Computed values

Crystal & Symmetry & Case & Functional & Ionization potential [eV] \\
\hline
InAlS2 & I4/mcm & (100) surface, 3.9 Å film & DFT (LDA) & 5.52 \\